{"formula": "ordered Ge0.5Si2.5N4", "sg": "I-4", "case": "neutral Si monovacancy (V_Si) (site 1 of 2), 28-atom supercell, elemental reference states", "xc": "GGA-PBE", "E_form [eV]": 10.03}
{"formula": "BaAg2O2", "sg": "I41/amd", "case": "neutral Ba monovacancy (V_Ba), 30-atom supercell, elemental reference states", "xc": "r²SCAN", "E_form [eV]": 6.85}
{"formula": "hafnium(IV) silicate", "sg": "F-43m", "case": "neutral Hf monovacancy (V_Hf), 24-atom supercell, elemental reference states", "xc": "LDA", "remark": "doubtful: it includes the strain energy of another functional's geometry", "E_form [eV]": 19.56}
{"formula": "Cu", "sg": "Fm-3m", "case": "neutral N interstitial, 27-atom cell, from the pure elements", "xc": "RPBE", "remark": "doubtful: it includes the strain energy of another functional's geometry", "E_form [eV]": 2.88}
{"formula": "ordered Hf0.25Zr0.75O2", "sg": "Amm2", "case": "neutral Hf antisite on the Zr site (Hf_Zr) (site 2 of 2), 24-atom supercell, elemental reference states", "xc": "LDA", "remark": "doubtful: it includes the strain energy of another functional's geometry", "E_form [eV]": -0.26}
{"formula": "MgPb3O4", "sg": "P4mm", "case": "neutral Pb monovacancy (V_Pb) (site 1 of 3), 32-atom supercell, elemental reference states", "xc": "SevenNet-0 (machine-learned potential)", "remark": "doubtful: it includes the strain energy of another functional's geometry", "E_form [eV]": 3.41}
{"formula": "aluminium nitride", "case": "neutral N antisite on the Al site (N_Al) in a sheet, N-rich case, periodic cell with 32 atoms", "xc": "PET-OMat-S (machine-learned potential)", "E_form [eV]": 5.92}
{"formula": "GeSiCSn", "sg": "R3m", "case": "neutral Si monovacancy (V_Si), (0001) biaxial strain ε = -2% (indexed on the ordered crystal's axes), 28 atoms per cell, elemental reference states", "xc": "GGA-PBE", "remark": "doubtful", "E_form [eV]": 1.42}
{"formula": "ordered PtS0.5Se1.5", "sg": "P-3m1", "case": "neutral Pt monovacancy (V_Pt) (site 1 of 3), 36-atom supercell, elemental reference states", "xc": "PBE+D3(BJ)", "E_form [eV]": 2.47}
{"formula": "Li2AuP", "sg": "P-3m1", "case": "neutral Au-on-P antisite, under +1.2% of biaxial strain in the (0001) plane (on the ordered crystal's own axes), 72-atom cell, from the pure elements", "xc": "PBE+D3(BJ)", "remark": "doubtful: it includes the strain energy of another functional's geometry", "E_form [eV]": 1.29}
{"formula": "Ta2NbVN4", "sg": "Cm", "case": "neutral vanadium antisite on the Ta site (site 1 of 2), 24-atom supercell, elemental reference states", "xc": "GGA-PBE", "E_form [eV]": 0.17}
{"formula": "wurtzite zinc telluride", "case": "neutral Zn monovacancy (V_Zn), Zn-rich case, periodic cell with 36 atoms", "xc": "PET-OMAD-S (machine-learned potential)", "E_form [eV]": 2.08}
{"formula": "Nb2Mo2Ge3Si5", "sg": "Amm2", "case": "neutral Si monovacancy (V_Si) (next to 1 Ge, 3 Mo, 2 Nb and 4 Si), 36-atom supercell, elemental reference states", "xc": "LAK", "remark": "doubtful: it includes the strain energy of another functional's geometry", "E_form [eV]": 2.77}
{"formula": "ordered Ge0.75Si0.25", "sg": "Imm2", "case": "neutral Ge monovacancy (V_Ge) (next to 4 Ge), Ge-rich case, periodic cell with 32 atoms", "xc": "PET-MAD-S 1.6 (machine-learned potential)", "E_form [eV]": 2.67}
{"formula": "ordered MgS0.5Se0.5", "sg": "R-3m", "case": "neutral interstitial Mg (Mg_i), 28-atom supercell, elemental reference states", "xc": "r²SCAN", "remark": "doubtful: it includes the strain energy of another functional's geometry", "E_form [eV]": 4.48}
{"formula": "ordered Mg0.5Zn0.5O", "sg": "Cmmm", "case": "neutral O monovacancy (V_O) (site 2 of 2), 32-atom supercell, elemental reference states", "xc": "r²SCAN", "remark": "doubtful: it includes the strain energy of another functional's geometry", "E_form [eV]": 5.23}
{"formula": "ordered Ge0.25Si0.75O2", "sg": "C2/m", "case": "neutral O monovacancy (V_O) (site 1 of 3), 36-atom supercell, elemental reference states", "xc": "GGA-PBE", "remark": "doubtful: it includes the strain energy of another functional's geometry", "E_form [eV]": 4.76}
{"formula": "Sn3ZnO4", "sg": "Pmm2", "case": "neutral Sn vacancy (site 1 of 2), 32-atom cell, from the pure elements", "xc": "r²SCAN+D3(BJ)-ATM", "remark": "doubtful: it includes the strain energy of another functional's geometry", "E_form [eV]": 2.31}
{"formula": "HfWCN", "sg": "P3m1", "case": "neutral C monovacancy (V_C), 36-atom supercell, elemental reference states", "xc": "RPBE", "remark": "doubtful: it includes the strain energy of another functional's geometry", "E_form [eV]": 2.27}
{"formula": "Ti2Ge2SeS", "sg": "P4mm", "case": "neutral Ge antisite on the Ti site (Ge_Ti) (next to 4 Ge, 1 S and 4 Se), 24-atom supercell, elemental reference states", "xc": "GGA-PBE", "remark": "doubtful: it includes the strain energy of another functional's geometry", "E_form [eV]": 3.85}
{"formula": "K3NbO8", "sg": "I-42m", "case": "neutral O monovacancy (V_O) (5-fold site), 24-atom supercell, elemental reference states", "xc": "MACE-MPA-0 (machine-learned potential)", "E_form [eV]": -0.05}
{"formula": "WSeTe", "sg": "P63mc", "case": "neutral Se monovacancy (V_Se), 24-atom supercell, elemental reference states", "xc": "rVV10", "E_form [eV]": 3.19}
{"formula": "InGaAlP3", "sg": "P3m1", "case": "neutral Ga antisite on the Al site (Ga_Al), 24-atom supercell, elemental reference states", "xc": "PET-OMAD-S (machine-learned potential)", "E_form [eV]": 0.36}
{"formula": "Zr2TiSnS8", "sg": "C2/m", "case": "neutral S monovacancy (V_S) (next to 1 Sn and 2 Zr), 24-atom supercell, elemental reference states", "xc": "GGA-PBE", "E_form [eV]": 1.08}